DFT results

Task: estimate the r2SCAN result for wolframite-type ScNbO4 in P2/c.
Answer: elastic constant C46 -24.8 GPa

Q: What does r2SCAN+rVV10 give for BaAcInS4 in P21/m, no. 11?
A: The formation energy relative to the convex hull is 64 meV atom⁻¹, the cohesion energy is 4.89 eV atom⁻¹, the density is 5.10 g/cc and the formation energy with SOC is -1.882 eV atom⁻¹.

Q: What does r2SCAN give for Y6AuZn2 in Immm?
A: The spectral width of the indefinite-permittivity range is 0.00 eV and the mean interband ε″ (800–2500 nm) is 37.

Task: estimate the r2SCAN result for MgCuSi in P4/nmm, no. 129.
Answer: volume-normalized absorption cross section of a small nanosphere in water (400–700 nm) 16 μm²/μm³ and volume-normalized absorption cross section of a small nanosphere in water (700–1350 nm) 6.5 μm²/μm³

Q: What does r2SCAN+rVV10 give for K2Sn3Cl8 in C2/m, no. 12?
A: The ΔH_f is -1.50 eV atom⁻¹.

Q: What does HSE06 give for MnTeS4 in P2/m, no. 10?
A: The calculated minimum direct band gap is 0.37 eV.

Task: estimate the r2SCAN result for Na2BeS2 in Ibam.
Answer: sulfur 3p occupation number per atom 5.0 and S 3p-band center vs. VBM (occupied states) -1.67 eV

Task: estimate the r2SCAN+rVV10 result for RbNaTiBr6 in P312.
Answer: rubidium 4p occupation number per atom 6.0, Rb 4p-band center vs. VBM (occupied states) -9.08 eV, titanium 3d occupation number per atom 2.5, bromine 4p occupation number per atom 5.5 and Br 4p-band center vs. VBM (occupied states) -1.26 eV

Q: What does r2SCAN give for KBiCu2S3 in P-1, no. 2?
A: The bulk modulus B_0 is 34 GPa.

Task: estimate the r2SCAN+U shifted to the HSE06 gap result for FeGeF4 in Pmn21, no. 31.
Answer: threshold energy for direct absorption of 1 per micrometer 4.47 eV, calculated energy difference ΔE (absorption onset minus band gap) 0.29 eV, threshold energy for direct absorption of 10 per micrometer 5.48 eV, direct-transition absorption coefficient α(589 nm) 0.00 per μm and photovoltaic efficiency limit of a 0.5 μm film from direct optical transitions 0.0 %

Task: estimate the r2SCAN result for V4InC2S in P-6m2, no. 187.
Answer: K 177 GPa

Q: What does r2SCAN+rVV10 give for C6H12CaO12Zn in C2/c, no. 15?
A: The average Bader charge of Ca is 1.66 e, the average Bader charge of Zn is 1.46 e, the average Bader charge of H is 0.45 e, the average Bader charge of C is 1.12 e and the average Bader charge of O is -1.27 e.

Task: estimate the r2SCAN result for ThNpS3 in Pnma, no. 62.
Answer: minimum neptunium–sulfur bond distance d_min 2.85 Å and minimum thorium–sulfur bond distance d_min 2.85 Å

Task: estimate the r2SCAN result for La2Fe2Ge2C in C2/m, no. 12.
Answer: ΔH_f -0.53 eV atom⁻¹

Task: estimate the r2SCAN result for FeGe in Pnma.
Answer: ΔH_f 0.06 eV atom⁻¹

Task: estimate the r2SCAN+U result for Sm2Cu(SO4)2(TeO3)2 in P-1, no. 2.
Answer: EFG tensor eigenvalue V_zz for S 1.99 ×10²¹ V/m², sulfur electric field gradient (EFG) asymmetry parameter 0.94, abs(C_Q) for S 3.34 MHz and highest S NQR frequency 1.90 MHz

Task: estimate the r2SCAN+U result for CrF3 in Pnma, no. 62.
Answer: minimum chromium–fluorine bond distance d_min 1.91 Å

Task: estimate the r2SCAN+rVV10 result for RuC4O4F6 in P-1, no. 2.
Answer: mean Bader basin volume V_Bader of Ru 13.6 Å^3, mean Bader basin volume V_Bader of C 3.8 Å^3, mean Bader basin volume V_Bader of O 14.9 Å^3 and mean Bader basin volume V_Bader of F 14.8 Å^3

Task: estimate the r2SCAN result for Ca3AgGa2 in Cmmm, no. 65.
Answer: atomic volume 24.5 Å^3/atom

Q: What does r2SCAN give for BiO2 in I41/amd, no. 141?
A: The Fermi-level DOS including spin-orbit effects is 0.22 per eV per atom.

Q: What does r2SCAN give for Ti5NbBi2 in P-4m2, no. 115?
A: The Ti 3d PDOS at E_F (states/eV/Ti atom) is 0.68, the Nb 4d PDOS at E_F (states/eV/Nb atom) is 0.57, the Bi 6s PDOS at E_F (states/eV/Bi atom) is 0.006 and the Bi 6p PDOS at E_F (states/eV/Bi atom) is 0.073.

Q: What does r2SCAN+rVV10 give for ordered AlSb0.5As0.5 in I-42d, no. 122?
A: The aluminum 3p occupation number per atom is 1.8, the antimony 5s occupation number per atom is 1.4, the Sb 5s-band center vs. VBM (occupied states) is -9.21 eV, the antimony 5p occupation number per atom is 3.7, the Sb 5p-band center vs. VBM (occupied states) is -2.29 eV and the arsenic 4s occupation number per atom is 1.4.

Task: estimate the r2SCAN result for LaPdAl2Ge in I4mm, no. 107.
Answer: mean Bader basin volume V_Bader of La 22.2 Å^3, mean Bader basin volume V_Bader of Pd 30.8 Å^3, mean Bader basin volume V_Bader of Al 10.2 Å^3 and mean Bader basin volume V_Bader of Ge 26.7 Å^3

Q: What does r2SCAN+rVV10 give for NaYPuBr6 in P-31c, no. 163?
A: The net magnetic moment μ is 0.67 μ_B/atom.

Task: estimate the r2SCAN result for Zr3BS2 in C2/m, no. 12.
Answer: reflectivity (450 nm) 39 %, reflectivity (550 nm) 40 %, reflectivity (633 nm) 42 % and reflectivity (650 nm) 43 %

Q: What does r2SCAN give for Ag2Zn4Al3 in C2/m?
A: The elastic constant C46 is -9.7 GPa.

Task: estimate the r2SCAN+U+rVV10 result for CeFeBr6 in P-31m.
Answer: ΔH_f -1.38 eV atom⁻¹

Q: What does r2SCAN+rVV10 shifted to the HSE06 gap give for RbTl2HoBr6 in R3, no. 146 (remark: 4f levels left out)?
A: The threshold energy for direct absorption of 1 per micrometer is 4.98 eV, the calculated energy difference ΔE (absorption onset minus band gap) is 0.17 eV, the threshold energy for direct absorption of 10 per micrometer is 4.98 eV, the direct-transition absorption coefficient α(589 nm) is 0.00 per μm and the photovoltaic efficiency limit of a 0.5 μm film from direct optical transitions is 0.0 %.

Task: estimate the r2SCAN+rVV10 result for C18H17ClO2S in P-1, no. 2.
Answer: sulfur 3p occupation number per atom 2.7, S 3p-band center vs. VBM (occupied states) -5.38 eV, chlorine 3p occupation number per atom 5.1 and Cl 3p-band center vs. VBM (occupied states) -3.84 eV

Task: estimate the r2SCAN result for Pd4Pt4Zn in I4/mmm, no. 139 (remark: metallic, and in good metals electrons carry most of the heat).
Answer: Pugh's ratio B/G 3.43, longitudinal acoustic velocity 4.36 km/s, S-wave velocity V_S 2.00 km/s, mean sound velocity v_m 2.25 km/s, Θ_D 273 K and minimum lattice thermal conductivity κ_min 0.77 W/(m·K)

Task: estimate the r2SCAN result for Sr5Ru2N7 in P-1, no. 2.
Answer: minimum ruthenium–nitrogen bond distance d_min 1.82 Å and minimum strontium–nitrogen bond distance d_min 2.53 Å

Q: What does r2SCAN+rVV10 give for C7H8Cl3N4ORe in P-1, no. 2?
A: The hole effective mass m_h* at 8° to the [110] axis is 4.2 m_e and the hole effective mass m_h* at 18° to the [1−10] axis is 34 m_e.